Simulation summary

Compound	Case	Functional	Remark	Result
breaking of the Si-N bond of the SiN_x model cluster Si(NHSiH<sub>3</sub>)(NH<sub>2</sub>)<sub>2</sub>-NHSiH<sub>3</sub> by the HF/H<sub>3</sub>O⁺ pair in water	associative reaction path, 1 M etchant as a preformed complex, 3 added explicit waters	PBE0-D3(BJ)/SMD//B3LYP-D4	this method missed its lab check; probably overstates the barrier, as another protonated group would leave first; ωB97M-V's Si-N barriers are far below those from measured etch rates	Gibbs energy barrier at 25 °C (largest rise from the reactants or any minimum reached first) 50.7 kJ/mol; log10 of the Eyring rate per bond in s⁻¹ (25 °C, 1 mol/L of preassociated etchant) 3.9
aqueous cleavage of the Al-O bond of Al(OH)2(H2O)-OSi(OH)3 (a cluster model of a silicate of Al) by water (helped by NH3)	microsolvated by 3 additional H2O, c(etchant) = 1 mol/L, bond hydrolysis	ωB97M-V/C-PCM//B3LYP-D4	this method missed its lab check; the metal has fewer neighbors than in many solids, so may react far more easily than its film; the metal may hold too few waters; ωB97M-V's barriers on metals are below measured ones; forms with a further bridge, which can be much lower, were left out	Gibbs energy barrier at 25 °C (largest rise from the reactants or any minimum reached first) 85.7 kJ/mol; log10 of the Eyring rate per bond in s⁻¹ (25 °C, 1 mol/L of etchant) -2.2
aqueous cleavage of the Ga-O bond of Ga(OH)2(H2O)-OZn(OH)(H2O)2 (a cluster model of an oxide of In, Ga, Zn or Sn, such as IGZO or ITO) by acid hydrolysis with H3O⁺	microsolvated by 3 additional H2O, c(etchant) = 1 mol/L, bond hydrolysis	ωB97M-V/SMD//B3LYP-D4	this method missed its lab check; the metal has fewer neighbors than in many solids, so may react far more easily than its film; the metal may hold too few waters; ωB97M-V's barriers on metals are below measured ones; forms with a further bridge, which can be much lower, were left out	Gibbs energy barrier at 25 °C (largest rise from the reactants or any minimum reached first) 69.7 kJ/mol; log10 of the Eyring rate per bond in s⁻¹ (25 °C, 1 mol/L of etchant) 0.6
aqueous etch step in which H<sub>3</sub>PO<sub>4</sub> breaks the Si-O bond in borosilicate glass modeled as the cluster Si(OH)<sub>3</sub>-OB(OH)<sub>3</sub>⁻	3 extra explicit H2O, [etchant] = 1 M, associative pathway	ωB97M-V/SMD//B3LYP-D4	this method missed its lab check	Gibbs energy barrier at 25 °C (largest rise from the reactants or any minimum reached first) 58.9 kJ/mol; log10 of the Eyring rate per bond in s⁻¹ (25 °C, 1 mol/L of etchant) 2.5; log10 of the second-order Eyring rate constant per bond in L mol⁻¹ s⁻¹ (25 °C, dilute limit) 4.4
aqueous cleavage of the In-O bond of In(OH)2(H2O)-OZn(OH)(H2O)2 (a cluster model of an oxide of In, Ga, Zn or Sn, such as IGZO or ITO) by HF with H3O⁺	alternative to the lowest reaction path found, bond from metal to entering group formed first, 3 extra explicit waters, c(etchant) = 1 mol/L, etchant fragments already together	LC-ωPBE-D3(BJ)/SMD//B3LYP-D4	this method missed its lab check; the metal has fewer neighbors than in many solids, so may react far more easily than its film; the metal may hold too few waters; ωB97M-V's barriers on metals are below measured ones; forms with a further bridge, which can be much lower, were left out	Gibbs energy barrier at 25 °C (largest rise from the reactants or any minimum reached first) 46.0 kJ/mol
aqueous cleavage of the Si-O bond of SiF2-O in the ring SiF2O(SiH2O)4 (a cluster model of SiO2) by HF with H3O⁺	associative reaction path, 1 M etchant as a preformed complex, 3 added explicit waters	LC-ωPBE-D3(BJ)/SMD//B3LYP-D4	this method missed its lab check	Gibbs energy barrier at 25 °C (largest rise from the reactants or any minimum reached first) 57.0 kJ/mol; log10 of the Eyring rate per bond in s⁻¹ (25 °C, 1 mol/L of preassociated etchant) 2.8
the aqueous cleavage of the Si-O bond of SiF3-OSO2OH (a cluster model of SiO2 in sulfuric acid) by HF2⁻	3 further explicit waters, etchant at 1 mol/L, associative path	ωB97M-V/SMD//B3LYP-D4	this method missed its lab check	Gibbs energy barrier at 25 °C (largest rise from the reactants or any minimum reached first) 18.0 kJ/mol; log10 of the Eyring rate per bond in s⁻¹ (25 °C, 1 mol/L of etchant) 9.6
aqueous cleavage of the Si-Sb bond of SiH2(OH)-SbH2 (a cluster model of antimony-doped silicon) by HF	3 extra explicit H2O, [etchant] = 1 M, associative pathway	ωB97M-V/SMD//B3LYP-D4	this method missed its lab check	Gibbs energy barrier at 25 °C (largest rise from the reactants or any minimum reached first) 55.8 kJ/mol; log10 of the Eyring rate per bond in s⁻¹ (25 °C, 1 mol/L of etchant) 3.0; log10 of the second-order Eyring rate constant per bond in L mol⁻¹ s⁻¹ (25 °C, dilute limit) 3.0
Si–N bond cleavage in SiF<sub>3</sub>-NHSiH<sub>3</sub> (silicon nitride cluster model) via acid hydrolysis with aqueous H<sub>3</sub>O⁺	3 extra explicit H2O, [etchant] = 1 M, associative pathway	r²SCAN-D4/SMD//B3LYP-D4	this method missed its lab check; probably too high, as the hydronium must stay beside the bond; ωB97M-V's Si-N barriers are far below those from measured etch rates	Gibbs energy barrier at 25 °C (largest rise from the reactants or any minimum reached first) 49.0 kJ/mol; log10 of the Eyring rate per bond in s⁻¹ (25 °C, 1 mol/L of etchant) 4.2
aqueous cleavage of the Si-O bond of SiH3-OSiH3 (a cluster model of hydrogen silsesquioxane) by water (helped by H3PO4)	with 3 extra water molecules treated explicitly, 1 mol L⁻¹ etchant, direct pathway involving no adduct	ωB97M-V/C-PCM//B3LYP-D4	this method missed its lab check	Gibbs energy barrier at 25 °C (largest rise from the reactants or any minimum reached first) 85.0 kJ/mol; log10 of the Eyring rate per bond in s⁻¹ (25 °C, 1 mol/L of etchant) -2.1
SiH<sub>2</sub>(OSiH<sub>3</sub>)–OSiH<sub>3</sub> + H2O reaction in aqueous solution (Si–O cleavage, cluster model of hydrogen silsesquioxane)	in neat water with 3 additional explicit waters, associative route	PBE0-D3(BJ)/SMD//B3LYP-D4	this method missed its lab check	Gibbs energy barrier at 25 °C (largest rise from the reactants or any minimum reached first) 69.0 kJ/mol; log10 of the Eyring rate per bond in s⁻¹ (25 °C, in pure water) 0.7
H<sub>3</sub>PO<sub>4</sub>-assisted hydrolysis of the Si–O bond in the SiO<sub>2</sub> cluster model Si(OSiH<sub>3</sub>)<sub>2</sub>(OH)-OSiH<sub>3</sub> in aqueous solution	3 extra explicit H2O, [etchant] = 1 M, associative pathway	r²SCAN-D4/SMD//B3LYP-D4	this method missed its lab check	Gibbs energy barrier at 25 °C (largest rise from the reactants or any minimum reached first) 57.1 kJ/mol; log10 of the Eyring rate per bond in s⁻¹ (25 °C, 1 mol/L of etchant) 2.8